First-principles data

Compound; Case; Method; Remark; Quadrupole coupling C_Q of ¹⁷O [MHz]
InGaZnO₄ (amorphous); "O atom (bonded to 1 Ga and 2 Zn; to 1 In, 1 Ga and 2 Zn without the defect; 3.36 Å from the defect) at an O vacancy (charge +2; the missing O was bonded to 1 In, 1 Ga and 1 Zn; nearest metals In at 2.2 Å, Ga at 2.4 Å, Zn at 2.7 Å, Zn at 2.8 Å and In at 3.2 Å)"; LAK on r²SCAN geometries; "such values missed their lab check; a learned potential made the glass"; 4.94